First-principles data

1. TlRhCl₆ (space group #5): r2SCAN+rVV10 shifted to the HSE06 gap zero-frequency electronic refractive index 2.15, high-frequency dielectric constant ε∞ 4.64, n(589 nm) 2.29, Δn (long-wavelength limit) 0.152, birefringence Δn at 589 nm 0.223, Abbe number 9.1